DFT results

Within r²SCAN, a Zn atom (bonded to 4 O; 2.68 Å from the defect) at interstitial H (charge -1; as a hydroxyl; nearest metals Ga at 2.3 Å, Ga at 2.4 Å, Zn at 2.6 Å, Zn at 2.6 Å and Zn at 2.6 Å) in amorphous In-Ga-Zn oxide (In:Ga:Zn = 2:1:1) (remark: not checked against measurements; a learned potential made the glass; it may ionize in a larger cell; metals trap two of the electrons, and in HSE06 such forms are almost never as stable as charge +1; without the cell's charged background, about 0.2 eV higher per unit of positive charge; with the core hole its sign may differ) is found to have an initial-state contribution to the Zn 1s binding energy shift from the average over Zn atoms in the defect-free film of 0.00 eV and an initial-state Zn 1s core-level binding energy shift relative to the same atom in the defect-free structure of 0.00 eV.

Within RPA@PBEsol//r²SCAN+rVV10, CF<sub>2</sub> on am-HfO<sub>2</sub> with a surface OH concentration of 6.7×10¹⁴ cm⁻² (molecularly adsorbed at 0.84 per nm²) (remark: not checked against measurements; partly dissociated, with a bond stretched by over 18%; one small patch, and a learned potential made the glass; at best metastable, as a reacted form is lower in r2SCAN+rVV10; a bond of the surface opens) is found to have an adsorption energy E<sub>ads</sub> (negative = exothermic) of -1.27 eV.

HfCl4 adsorbed on Cu (111), bare (supercell area 0.88 nm², p<sub>gas</sub> = 10 Pa) was studied in transition-state theory on r²SCAN+rVV10, where its base-10 logarithm of the equilibrium fractional coverage of the intact adsorbate at 250 °C, without reactions equals -1.5.

Within HSE06 on r²SCAN+rVV10 geometries, polar orthorhombic (Pca21) ZrO<sub>2</sub> with Ca on 3.12% of the cation sites and compensating vacancies on 1.56% of the O sites (biaxially strained (-3%) (001) film, single Zr<sub>31</sub>CaO<sub>63</sub> SQS, coherent polarization reversal by exchange of the polar and nonpolar spacer layers) (remark: not checked against measurements) is found to have an energy barrier for polarization reversal of 45.0 meV per formula unit.